[r2SCAN+rVV10 with HSE06 band edges] cubic SrCl2(111) deposited on tetragonal AuI(001): valence offset (film less substrate) = -2.72 eV, conduction offset (film less substrate) = 1.82 eV
[r2SCAN+rVV10 with HSE06 band edges] cubic ZnS(110) deposited on orthorhombic perovskite LaCrO3(001): valence offset (film less substrate) = 0.717 eV, conduction offset (film less substrate) = -0.286 eV
[r2SCAN+rVV10 with HSE06 band edges] cubic ZnS(110) deposited on monoclinic ZnSiO3(100): valence offset (film less substrate) = 2.05 eV, conduction offset (film less substrate) = -0.0970 eV
[r2SCAN+rVV10 with HSE06 band edges] 4H SiC(10-10) deposited on orthorhombic ZnSiN2(100), coincidence cell 2: valence offset (film less substrate) = 0.0916 eV, conduction offset (film less substrate) = -1.65 eV
[r2SCAN+rVV10 with HSE06 band edges] rhombohedral ZnPdF6(01-12) deposited on rhombohedral ZnSnF6(01-12): valence offset (film less substrate) = 0.968 eV, conduction offset (film less substrate) = -1.46 eV
[r2SCAN+rVV10 with HSE06 band edges] hexagonal MoTe2(0001) deposited on monoclinic ZnV2O6(10-1), coincidence cell 2: valence offset (film less substrate) = 2.93 eV, conduction offset (film less substrate) = 0.551 eV
[r2SCAN+rVV10 with HSE06 band edges] cubic ScN(100) deposited on tetragonal Zr3GeO8(001): valence offset (film less substrate) = 2.95 eV, conduction offset (film less substrate) = -1.84 eV
[r2SCAN+rVV10 with HSE06 band edges] Imma Zn2SnO4(100) [spinel (110)] on Imma SiB3(010): valence offset (film less substrate) = -1.89 eV, conduction offset (film less substrate) = -1.26 eV
[r2SCAN+rVV10 with HSE06 band edges] hexagonal BN(0001) deposited on cubic GaN(110): valence offset (film less substrate) = -0.0668 eV, conduction offset (film less substrate) = 2.45 eV
[r2SCAN+rVV10 with HSE06 band edges] cubic Xe(110) deposited on cubic HfPdSn(110): valence offset (film less substrate) = -4.67 eV, conduction offset (film less substrate) = 1.72 eV
[r2SCAN+rVV10 with HSE06 band edges] α-CaF2(110) deposited on orthorhombic perovskite GdGaO3(001) (remark: 4f levels left out): valence offset (film less substrate) = -2.86 eV, conduction offset (film less substrate) = 0.813 eV
[r2SCAN+rVV10 with HSE06 band edges] P-3m1 HfS2(0001) on R-3c Ga2O3(0001): valence offset (film less substrate) = 0.324 eV, conduction offset (film less substrate) = -2.46 eV
[r2SCAN+rVV10 with HSE06 band edges] hexagonal AlN(11-20) deposited on chalcopyrite CuBS2(101): valence offset (film less substrate) = -1.66 eV, conduction offset (film less substrate) = 1.25 eV
[r2SCAN+rVV10 with HSE06 band edges] Fm-3m MgO(100) on F-43m ScNiSb(100), fit 2: valence offset (film less substrate) = -3.42 eV, conduction offset (film less substrate) = 2.91 eV
[r2SCAN+rVV10 with HSE06 band edges] trigonal MgI2(0001) deposited on tetragonal CuInSe2(101): valence offset (film less substrate) = -1.07 eV, conduction offset (film less substrate) = 2.33 eV
[r2SCAN+rVV10 with HSE06 band edges] cubic ZnSe(110) deposited on orthorhombic LaGaO3(001), coincidence cell 2: valence offset (film less substrate) = 2.47 eV, conduction offset (film less substrate) = -0.695 eV